[HSE06 ΔSCF on r²SCAN+rVV10 geometries] bare α-Al2O3(0001), C atom (bonded to 3 H and C; one of 2 alike) of intact adsorbed HNEt2, coverage 0.73 per nm²: C 1s binding energy (referenced to the vacuum level of the adsorbate-free surface, calibrated to one measured line) = 290.24 eV